DFT results

CH2F2 adsorbed on Si(100)-(2×1), with one Cl on each dimer atom, coverage 0.85 per nm², intact
functional: r²SCAN+rVV10
shortest nonbonded F···Cl distance between adsorbate F and surface Cl: 3.20 Å
largest C-F bond length change upon adsorption: 0.003 Å
largest C-H bond length change upon adsorption: -0.001 Å